DFT results

crystal, space group, functional, E_form [eV/atom]
Ag2RuNbO6, "R-3, #148", r²SCAN, -1.40